Simulation summary

According to PET-OMat-S (machine-learned potential), WNiAs2 (P63/mmc) has a Hill shear modulus of 71.77 GPa, a modulus of elasticity (Hill average) of 186.7 GPa, a C11 of 224.3 GPa, a C12 of 101.0 GPa, a C13 of 125.6 GPa and a C33 of 262.2 GPa.